Ti<sub>4</sub>NbCN<sub>4</sub> [R-3m] by rev-vdW-DF2 => density of states within about 0.4 eV of the Fermi energy 0.395 states/eV per atom
AuIn<sub>2</sub> [Fm-3m], Hf substituting for In, 6.25% Hf by GGA-PBEsol => density of states within about 0.4 eV of the Fermi energy 0.381 states/eV per atom
ScPdGa<sub>4</sub> [P2<sub>1</sub>/m] by r²SCAN+SOC => density of states within about 0.4 eV of the Fermi energy 0.272 states/eV per atom
ScNi6P4 [P-6m2] by HSE => density of states within about 0.4 eV of the Fermi energy 0.303 states/eV per atom
WMo<sub>2</sub>Cr [P4/mmm], Nb substituting for Mo, 1 in 16 by HSE => density of states within about 0.4 eV of the Fermi energy 0.404 states/eV per atom
MgPd<sub>5</sub>Ga [P4/mmm], neutral Mg-on-Pd antisite defect (12-fold site), 28-atom cell by HSE => density of states within about 0.4 eV of the Fermi energy 0.249 states/eV per atom
Au<sub>8</sub>Cu<sub>3</sub> [C2/m], neutral Au-site vacancy (site 4 of 4), 33-atom cell by GGA-PBEsol => density of states within about 0.4 eV of the Fermi energy 0.301 states/eV per atom
NbVCo<sub>2</sub> [P4/mmm], Zn substituting for Co, 1 in 16 by r²SCAN (remark: doubtful) => density of states within about 0.4 eV of the Fermi energy 0.721 states/eV per atom, electron spin polarization in an energy window around E<sub>F</sub> 24.94 %, total spin magnetic moment of the cell 17 μ_B, largest on-site spin moment 1.637 μ_B
Mn2FePdNi8 [Amm2], neutral Fe-on-Ni antisite (site 5 of 5), 24-atom cell by HSE => density of states within about 0.4 eV of the Fermi energy 0.205 states/eV per atom, electron spin polarization in an energy window around E<sub>F</sub> 1.01 %, total spin magnetic moment of the cell 37.85 μ_B, largest on-site spin moment 4.018 μ_B
GeSbTe3, sheet by GGA-PBEsol => density of states within about 0.4 eV of the Fermi energy 0.484 states/eV per atom
HfZrN<sub>2</sub> [P-6m2], neutral Zr-site vacancy, 48-atom cell by GGA-PBEsol => density of states within about 0.4 eV of the Fermi energy 0.257 states/eV per atom
Y<sub>8</sub>Pt<sub>3</sub>PSe<sub>4</sub> [R-3m] by HSE => density of states within about 0.4 eV of the Fermi energy 0.528 states/eV per atom
Sc<sub>5</sub>Ga<sub>2</sub>Si [Fmmm], neutral Sc-site vacancy (11-fold site), 32-atom cell by GGA-PBEsol (remark: doubtful: it relaxed to a cell whose proportions differ from the given one's by over 8%) => density of states within about 0.4 eV of the Fermi energy 1.012 states/eV per atom
Zr<sub>6</sub>SiSb<sub>2</sub> [P31m], Nb substituting for Zr (12-fold site), 1 in 18 by GGA-PBEsol => density of states within about 0.4 eV of the Fermi energy 0.725 states/eV per atom
Hf<sub>2</sub>Zr<sub>2</sub>Co<sub>2</sub>In<sub>5</sub> [P2/m], neutral Zr-on-Co antisite defect, 33-atom cell by r²SCAN => density of states within about 0.4 eV of the Fermi energy 0.567 states/eV per atom
Zr<sub>4</sub>InC<sub>2</sub>S [P-6m2], neutral C self-interstitial, 32-atom cell by HSE (remark: doubtful: the average over energy may be far from the value at the Fermi level itself, and can even change the other way) => density of states within about 0.4 eV of the Fermi energy 0.288 states/eV per atom